Formula, Space group, Case, Theory, Surface energy [J/m²]
Y2Co3Al9, No. 63, "(110) surface plane, no spin", r²SCAN, 1.68